DFT results

Task: estimate the MS-PBEl result for In3Ga2Al2As7 in R3m (remark: doubtful: it includes the strain energy of another functional's geometry).
Answer: ΔE_f -0.33 eV/atom